Simulation summary

1. FeRh4Si2(10-11) slab in R-3m, 3.5 Å slab: vdW-DF-C09 (remark: doubtful: it includes the strain energy of another functional's geometry) surface energy 2.57 J/m2